Calculated properties

At the r²SCAN+rVV10 level, the Ni3Si4 (001) surface in No. 12 (9.0 Å thick film) shows a specific surface energy of 1.90 J/m^2.
At the PET-MAD-S 1.6 (machine-learned potential) level, the AgGa2Rh2 (100) surface in No. 127 (14.2 Å thick film) shows a specific surface energy of 1.86 J/m^2.
According to r²SCAN, the Ag5CaMg (100) surface in No. 119 (10.6 Å thick film) has a specific surface energy of 1.02 J/m^2.
According to HSE06, the ilmenite-type O3SnZn (10-11) surface in No. 148 (8.7 Å thick film) has a specific surface energy of 1.70 J/m^2.
According to r²SCAN+SOC, the CuLaRuY (110) surface in No. 216 (12.2 Å thick film) (remark: doubtful: it includes the strain energy of another functional's geometry) has a specific surface energy of 1.00 J/m^2.
According to MACE-MPA-0 (machine-learned potential), the BiYZr (100) surface in No. 129 (8.6 Å thick film) has a specific surface energy of 1.06 J/m^2.
At the PET-OMAD-S (machine-learned potential) level, the AlCu4Pt3 (11-20) surface in No. 160 (5.4 Å thick film) shows a specific surface energy of 1.79 J/m^2.
According to r²SCAN, the (100) surface of Sr2GeAsSb in P-1 (13.5 Å film) has a specific surface energy of 0.52 J/m^2.
At the r²SCAN level, the Ag2CuSe4Sn (100) surface in No. 82 (11.7 Å thick film) shows a specific surface energy of 0.50 J/m^2.
At the vdW-DF-cx level, the AlCuIrTi (110) surface in No. 216 (10.7 Å thick film) (remark: doubtful: it includes the strain energy of another functional's geometry) shows a specific surface energy of 2.27 J/m^2.
At the optB88-vdW level, the AgAu2SrZn2 (10-10) surface in No. 164 (15.4 Å thick film) shows a specific surface energy of 1.23 J/m^2.
At the PBEsol level, the (101) surface of MoIr5Al4 in P4/mmm (8.6 Å film) shows a specific surface energy of 3.04 J/m^2.
At the LDA level, the FeSiU (010) surface in No. 62 (3.8 Å thick film) (remark: doubtful: it includes the strain energy of another functional's geometry) shows a specific surface energy of 1.81 J/m^2.
At the HSE06 level, the CeIrO6Sr2 (010) surface in No. 14 (11.7 Å thick film) (remark: doubtful: it includes the strain energy of another functional's geometry) shows a specific surface energy of 1.12 J/m^2.
According to BEEF-vdW, the (11-20) surface of BiInF6 in R-3 (11.7 Å film) (remark: doubtful: it includes the strain energy of another functional's geometry) has a specific surface energy of 0.51 J/m^2.
According to PBEsol, the CuRh3 (100) surface in No. 139 (3.7 Å thick film) has a specific surface energy of 2.49 J/m^2.
At the HSE06 level, the (010) surface of AuCuSn3 in P-1 (13.8 Å film) (remark: doubtful: it includes the strain energy of another functional's geometry) shows a specific surface energy of 0.38 J/m^2.
At the r²SCAN level, the (110) surface of CoCuAl2 in Fm-3m (8.2 Å film) shows a specific surface energy of 1.58 J/m^2.
At the HISS level, the CuRu4Ti5 (101) surface in No. 83 (11.1 Å thick film) (remark: doubtful: it includes the strain energy of another functional's geometry) shows a specific surface energy of 3.02 J/m^2.
According to PBEsol, the (100) surface of ZrAu2 in I4/mmm (5.3 Å film) has a specific surface energy of 1.99 J/m^2.
At the MACE-MPA-0 (machine-learned potential) level, the CuNiTe (110) surface in No. 216 (6.1 Å thick film) shows a specific surface energy of 0.60 J/m^2.
According to HSE03+SOC, the CaLa2Mg (110) surface in No. 123 (14.1 Å thick film) (remark: doubtful: it includes the strain energy of another functional's geometry) has a specific surface energy of 0.69 J/m^2.
According to r²SCAN, the In5NiPd4 (110) surface in No. 123 (6.8 Å thick film) has a specific surface energy of 0.92 J/m^2.
At the rev-vdW-DF2 level, the bcc V (0001) surface (10.6 Å thick film) (remark: doubtful: it includes the strain energy of another functional's geometry) shows a specific surface energy of 2.92 J/m^2. Experimentally, V (bcc, Im-3m) has a mean surface energy of 2.5 J/m².
At the r²SCAN level, the (11-20) surface of YInSn in P3m1 (11.4 Å film) shows a specific surface energy of 0.60 J/m^2.
According to LDA, the (010) surface of Ag2SiSe3 in Cmc21 (10.8 Å film) (remark: doubtful: it includes the strain energy of another functional's geometry) has a specific surface energy of 0.28 J/m^2.
According to r²SCAN, the MoO6V2 (001) surface in No. 136 (4.1 Å thick film) has a specific surface energy of 1.51 J/m^2.
According to PBEsol, the Cl6CsMnV (11-20) surface in No. 149 (6.3 Å thick film) has a specific surface energy of 0.14 J/m^2.
At the TM level, the CuS3ScSn (110) surface in No. 36 (7.2 Å thick film) (remark: doubtful: it includes the strain energy of another functional's geometry) shows a specific surface energy of 0.58 J/m^2.
According to r²SCAN, the (11-20) surface of LaYGeSe in R3m (4.2 Å film) has a specific surface energy of 1.00 J/m^2.
According to r²SCAN, the Ge4ScTi (010) surface in No. 38 (5.6 Å thick film) (remark: doubtful: the cell's symmetry or starting geometry may have kept it from a lower structure) has a specific surface energy of 1.63 J/m^2.
According to PET-OMat-S (machine-learned potential), the B2NP (100) surface in No. 115 (7.2 Å thick film) has a specific surface energy of 1.24 J/m^2.